CoNiAl$_2$ (P3m1) by MACE-MPA-0 (machine-learned potential) → formation energy -0.14 eV atom⁻¹
HfRu$_2$IrO$_8$ (C2/m), +2.4% axial strain along [100] at fixed cross-section by LDA → calculated band-gap energy 0.00 eV
TaSiC$_2$ (P3m1), [11-20], [1-100] shear strain component = +2.25% by GGA-PBE → calculated band-gap energy 0.00 eV
MnFe2 (P-3m1), -1.5% biaxial strain in the (10-10) plane by SevenNet-0 (machine-learned potential) → energy difference ΔE with respect to the unstrained lattice 1.070 meV/atom, half-trace of the in-plane stress tensor (compression negative) -0.764 GPa
LiSbO$_2$ (P3m1) by r2SCAN+rVV10 (remark: doubtful: it relaxed to a cell whose proportions differ from the given one's by over 8%) → reciprocal of the direction-averaged inverse hole effective mass 1.497 m₀
NbMnPb$_2$Si$_2$ (C2/m) by GGA-PBE → magnetic moment 0.56 μB per atom
In$_2$GaAl$_2$P$_5$ (R3m), ε$_{biax}$ = +1% in the (10-10) plane by GGA-PBEsol → volume per atom 22.6 Å³ per atom
CaHgCl4, sheet by PW91 → electron affinity (EA) 5.22 eV
Al3NP2 (P3m1) by PET-OMat-S (machine-learned potential) → volume per atom 17.2 Å³ per atom
CrWN2 (P-3m1) by GGA-PBEsol (remark: doubtful) → lattice parameter a 2.772 angstrom, lattice parameter c 5.389 angstrom, D$_{calc}$ 12.22 g cm⁻³, mean distance to the closest neighbouring atom 2.063 angstrom
SnZrHfO6 (P3m1, trigonal), under an applied pressure of 10 GPa by PET-OMAD-S (machine-learned potential) → volume per atom 10.4 Å³ per atom
Fe$_3$Co$_2$Pd$_2$ (R3m), under uniaxial strain of -2.4% in the [0001] direction by LDA → calculated band-gap energy 0.00 eV